Within r²SCAN+rVV10, the β-Si3N4(0001) surface bearing 6.0 OH and 6.0 NH per nm², with 1.3 HF per nm² adsorbed (periodic surface cell, 1.50 nm² in area) (remark: a rebuilt layer, which a real surface needn't reach; the starting surface has a lower form) is found to have a mean net atomic charge (Bader) before modification, surface N that gains 1 added H neighbors of -2.40 e, a ⟨q_Bader⟩ after modification, surface N coordinated by 1 added H of -1.99 e, an avg. N-Si back bond length, surface before modification, intact bonds, surface N with 1 added H of 1.716 angstrom and an average length of the unbroken N–Si back bonds after surface modification, for surface N atoms with 1 added H attached of 1.712 angstrom. Within r²SCAN+rVV10, HF-loaded (6.1 per nm²) GaN(10-10) with one OH bound to each top Ga and one H bound to each top N (periodic surface cell, 0.99 nm² in area) (remark: a rebuilt layer, which a real surface needn't reach) is found to have a mean q_Bader(O) before modification, lifted surface O bonded to 1 added H atoms of -1.26 e and a mean q_Bader(O) after modification, lifted surface O bonded to 1 added H atoms of -1.23 e.